Calculated properties

When an O atom (bonded to 4 In; 3.03 Å from the defect) at an O vacancy (charge 0; the missing O was bonded to 2 In and 1 Ga; nearest metals Ga at 1.8 Å, In at 1.8 Å, In at 2.7 Å, Ga at 2.9 Å and Zn at 3.3 Å) in a-InGaZnO4 (low density, 5.53 g/cc) is calculated with LAK on r2SCAN geometries (remark: such values missed their lab check; a learned potential made the glass), the quadrupole coupling C_Q of ¹⁷O is -2.06 MHz. We ran PBEsol ΔSCF on r2SCAN+rVV10 geometries on a surface Si atom (bonded to 3 O, and to O of the adsorbate; 1.4 Å below the adsorbate-free surface's top heavy atom) beside the adsorbed product of the step OH* + MeSO3H → O3SMe* + H2O on α-cristobalite SiO2(101) with 4.9 single silanols per nm² (coverage 0.61 per nm²) (remark: its lab check passed, but had no case like this; the product may have lower forms) and found that its core-level Si 2p3/2 binding energy (from the vacuum level of the adsorbate-free surface, calibrated to one measured line) is 108.83 eV and its core-level Si 2p3/2 binding-energy shift (relative to the substrate's own line) is 0.43 eV.